* GeSb2Se2Te2, neutral Ge-on-Sb antisite (next to 6 Te) in a sheet, 28-atom cell: RPBE (remark: doubtful) vacuum work function 5.58 eV
* ZrSiS(100) in P4/nmm, #129, 5.3 Å thin film: LDA vacuum work function 4.60 eV
* cubic CoGe(001), 4.6 Å thin film: PBE vacuum work function 4.52 eV
* TiSi, (010) film, about 7 Å thick, with Cu for the outermost Si: r2SCAN (remark: doubtful) vacuum work function 4.08 eV